## single Pd adatom at a close-packed step of fcc Co(100)
transition-state theory on RPBE results
remark: the same calculation in r2SCAN+rVV10 missed its lab check on barriers
hop frequency per pathway for crossing the descending step at 25 °C: 0.0064 s⁻¹
hop frequency per pathway for crossing the descending step at 100 °C: 5.4 s⁻¹
hop frequency per pathway for crossing the descending step at 250 °C: 12000 s⁻¹
hop frequency per pathway for crossing the descending step at 400 °C: 830000 s⁻¹

## silicon–fluorine bond scission in Si(OH)$_3$-F on reaction with OH⁻ under aqueous conditions, 1 extra explicit H2O, 1 M etchant, associative mechanism
B3LYP-D4/C-PCM results
remark: this method missed its lab check; with so few waters the barrier may be far off
rise in G at 25 °C evaluated between the same two points as the ωB97M-V barrier: 56.3 kJ/mol

## Al-Ir compound Al$_3$Ir in P6$_3$/mmc, self-supporting film (orientation (11$\bar{2}$0), thickness 0.43 nm), thickness of 2 atomic planes
PBEsol + non-self-consistent spin-orbit coupling on rescaled r²SCAN geometries results
Fermi-level DOS per atom: 0.391 states/(eV atom)

## one In adatom on free-standing monolayer 1H-MoS$_2$ with two S vacancies, one per face at the closest possible separation, under 6% biaxial tensile strain, as adsorbed
r²SCAN+rVV10 results
electrons lost by In according to Bader charge analysis: 0.26 e
In magnetic moment (Hirshfeld): 0.14 Bohr magnetons
N↑ − N↓: 1 Bohr magnetons
minimum In–Mo distance: 2.70 Å

## Ge in Fd$\bar{3}$m, periodically ordered alloy containing 1 C_Ge per 16 Ge lattice sites, charge-neutral Ge$_{15}$C cell with F$\bar{4}$3m symmetry, under [111] uniaxial tensile stress, remaining stresses zero
HSE06 on r²SCAN geometries results
remark: not checked against measurements; a rough estimate, from a coarse k-mesh; earlier instabilities weren't tested
ideal strength in tension, estimated at the strain where the r2SCAN stress peaks: 12.8 GPa

## bare GaN(10-10), Al atom (in CH3AlCl; bonded to C and Cl, and to 2 N and Ga of the surface) of reacted AlMe2Cl (split into CH3AlCl (on Ga and N) and CH3 (on Ga)), coverage 1.01 per nm²
r²SCAN ΔSCF on r²SCAN+rVV10 geometries results
remark: its lab check passed, but had no case like this; its calibration, in a metal, may not carry over; other products may be lower
Al 2p3/2 binding energy (referenced to the vacuum level of the adsorbate-free surface, calibrated to one measured line): 78.90 eV

## AlH(dmap) adsorbed on Al-terminated NiAl(100), dmap: 1-dimethylamino-2-propoxide
rev-vdW-DF2 results
nearest-neighbor distance from adsorbate Al to surface Al: 2.54 Å
d$_{min}$(Al–Ni), adsorbate Al to surface Ni: 2.96 Å
d$_{min}$(O–Al), adsorbate O to surface Al: 1.87 Å
d$_{min}$(H–Al), adsorbate H to surface Al: 1.72 Å
longest C–C bond in the adsorbed species: 1.53 Å
aluminum–oxygen bond length in the adsorbate: 1.90 Å

## alpha-quartz SiO$_2$, nearest-neighbor F$_{\mathrm{i}}$–Zr$_{\mathrm{Si}}$ pair, charge 0, spin 1/2, about C1 symmetry, nucleus: Si with 4 O at 1.61 Å, 3.32 Å from the atom with the most spin
HSE06 results
Voronoi spin population of the atom: -0.001 electrons

## a-In-Zn-O (cation ratio In:Zn = 1:2), O atom (bonded to 1 In and 2 Zn; to 1 In and 3 Zn without the defect; 1.68 Å from the defect) at interstitial H (charge -1; as a hydroxyl; nearest metals Zn at 2.2 Å, Zn at 2.4 Å, Zn at 2.5 Å, In at 2.7 Å and In at 2.7 Å)
LAK on r²SCAN geometries results
remark: such values missed their lab check; a learned potential made the glass; metals trap two of the electrons, and in HSE06 such forms are almost never as stable as charge +1; includes a lasting rearrangement of the glass
¹⁷O quadrupolar coupling constant C_Q: 3.13 MHz

## polar orthorhombic (Pca21) Hf0.25Zr0.75O2 with Si on 3.12% of the cation sites, stress-free, one quasi-random Zr24Hf7SiO64 cell
r²SCAN+rVV10 results
remark: not checked against measurements
VRH bulk modulus: 186 GPa
modulus of rigidity (Hill average): 96 GPa

## CH$_3$C(CH)(O)O/Ir(100) adsorption system
rev-vdW-DF2 results
d$_{min}$(C–Ir), adsorbate C to surface Ir: 2.00 Å
d$_{min}$(O–Ir), adsorbate O to surface Ir: 2.01 Å
carbon–hydrogen bond length in the adsorbate: 1.10 Å
longest C–C bond in the adsorbed species: 1.53 Å
max. C-O bond length (adsorbate): 1.55 Å

## bare rutile TiO2(110), ordered monolayer of the carboxylic acid C8H8O2 (R-COOH → RCOO* + H*, R = benzyl, H* on a surface anion), 5.23 molecules per nm², 2 per cell
rev-vdW-DF2 results
remark: not checked against measurements; sensitive to the slab's thickness; not every molecule is bonded to the surface; protons moved, so the layer isn't quite the equation's product
reaction energy per molecule relative to the uncoated surface and gas-phase molecules (negative = favorable): -1.54 eV
area-normalized reaction energy with respect to the uncoated substrate and the vapor (negative values favorable): -8.1 eV/nm²

## N on O's site near the interface of amorphous Al2O3 on amorphous InGaZn4O7, 2.2 Å into the amorphous InGaZn4O7 from interface 1, at a site bonded to 4 Zn
r2SCAN results
remark: one site in one model; the same calculation in HSE06 missed its lab check
effective correlation energy U_eff at charge state 0: 0.95 eV

## Ru in P63/mmc, ordered alloy with Nb on 1 of 16 Ru sites, neutral Ru15Nb cell of symmetry P-6m2, in tension along [0001], other stresses relaxed
r2SCAN results
volumetric strain at a tensile strain of 11.1%: 6.6 %
volumetric strain at a tensile strain of 12.5%: 7.3 %
volumetric strain at a tensile strain of 15%: 8.6 %

## amorphous InGaZnO$_4$ (a-InGaZnO$_4$), O atom (bonded to 2 In and 1 Ga; to 2 In, 1 Ga and 1 Zn without the defect; 2.52 Å from the defect) at an O vacancy with one H 4.1 Å away (charge -1; as H on metal; the missing O was bonded to 2 Ga and 1 Zn; the metals nearest to the vacant site are In at 2.0 Å, In at 2.1 Å, In at 2.4 Å, Ga at 2.8 Å and Ga at 3.5 Å)
HSE06 on r²SCAN geometries results
remark: such values missed their lab check; a learned potential made the glass; it may ionize in a larger cell; metals trap two of the electrons, and in HSE06 such forms are almost never as stable as charge +1
¹⁷O quadrupolar coupling constant C_Q: 5.72 MHz

## t-phase Hf$_{0.5}$Zr$_{0.5}$O$_2$ (P42/nmc) with 12.5% Ga (cation-site basis) and 3.12% compensating O vacancies (O-site basis), in-plane lattice fixed to the polar phase's (111) plane at +2% biaxial strain, most stable orientation of this phase, one Hf$_{14}$Zr$_{14}$Ga$_4$O$_{62}$ special quasirandom structure
HSE06 on r²SCAN+rVV10 geometries results
remark: not checked against measurements; the polar phase is strongly distorted; the tetragonal cell is distorted, and is tetragonal only on average
HOMO energy relative to the polar Pca2_1 film, anion-aligned: -0.03 eV
CBM relative to the polar Pca21 film's CBM, anion-aligned: 0.31 eV

## a-In–Ga–Zn–O with cation ratio In:Ga:Zn = 3:2:1, 11 non-hydroxyl O atoms (those within 4 Å of the defect) at interstitial H (charge +1; as a hydroxyl; nearest metals Zn at 2.4 Å, Ga at 2.5 Å, Zn at 2.5 Å, In at 2.9 Å and In at 3.1 Å)
r2SCAN results
remark: not checked against measurements; a learned potential made the glass; without the cell's charged background, about 0.2 eV higher per unit of positive charge
average O 1s XPS binding-energy shift (initial-state approximation, referenced to the same atoms without the defect): 0.07 eV

## clean Si(111)-2x2, adatom model, reaction SiH2Br2(g) → SiH2Br* + Br* (dissociative adsorption; SiH2Br goes to the Si rest atom and Br to the Si adatom) at an adatom and the nearest rest atom (bare Si and bare Si), A = 1.54 nm² per surface cell
HSE06-D3(BJ)//r²SCAN+rVV10 results
remark: not checked against measurements
adsorption energy before reaction (negative if bound): -0.70 eV
ΔE$_{rxn}$ from the separated reactants to the product: -2.59 eV

## unpassivated (0001) face of hexagonal La$_2$O$_3$, ordered monolayer of the amine C4H11N (R-NH2 → RNH2*, R = butyl), Γ = 4.99 molecules nm⁻², 2/cell
rev-vdW-DF2 results
count of tail torsion angles in the gauche state: 0 per cell
number of adsorbate–surface bonds averaged over the molecules: 1 per molecule
mean molecule–substrate nitrogen–lanthanum bond distance: 2.88 Å

## MgF$_2$ bulk phase in P42/mnm, etch reaction MgF2(s) + 2 CH3CN(g) → MgF2(CH3CN)2(g)
ωB97M-V//r²SCAN+rVV10 results
remark: only r2SCAN+rVV10 has a lab check's verdict
energy of the overall reaction per atom removed: 2.46 eV

## Re atom occupying an Mo site in amorphous Mo$_2$C, arithmetic mean over sites
r2SCAN results
remark: a learned potential made the glass
electrons lost by Re according to Bader charge analysis: 0.01 e
atoms-in-molecules (AIM) volume of Re: 16.0 Å3
atomic magnetic moment of Re: 0 Bohr magnetons
shortest interatomic distance from Re: 2.13 Å

## Ni2Si in Pnma, Ti migration by the vacancy mechanism, on Ni's site, paired with a vacancy of Ni, axes b < a < c
PBEsol on r²SCAN geometries results
remark: the same calculation in r2SCAN missed its lab check
extrinsic diffusion activation energy (fixed vacancy concentration): 1.47 eV

## antipolar o-Hf$_{0.5}$Zr$_{0.5}$O$_2$ (Pbca) with 18.8% Tb cation substitution compensated by 4.69% vacancies on the O sublattice, zero pressure, one Hf$_{13}$Zr$_{13}$Tb$_6$O$_{61}$ SQS
r²SCAN+rVV10 results
remark: not checked against measurements; the antipolar phase is strongly distorted; a more distorted form of the stress-free antipolar phase is lower
shortest pseudocubic lattice parameter: 5.116 Å
intermediate pseudocubic lattice parameter: 5.143 Å
max(a$_{pc}$, b$_{pc}$, c$_{pc}$): 5.231 Å

## in-plane N diffusion at the Ir(111)/TiN(111) coincidence interface (Ti-terminated TiN), coincidence-site match of 16:13 surface cells, θ = 13.9°, TiN strain 0.8%, 0.8%
PBEsol results
remark: the same calculation in r2SCAN missed its lab check; an idealized interface
sum of migration energy along [$\bar{1}$01] and any defect formation energy: 2.19 eV
sum of migration energy along [1$\bar{2}$1] and any defect formation energy: 2.19 eV
change in diffusion activation energy from bulk to boundary (direction of lowest activation energy): 0.08 eV
Q$_{gb}$,min − Q$_{bulk}$ + E$_{seg}$: -2.73 eV